Q: What does r²SCAN+rVV10 give for the lutetium silver selenide LuAgSe2 (P-42_1m)?
A: The magnetization M is 0.00 Bohr magnetons per atom.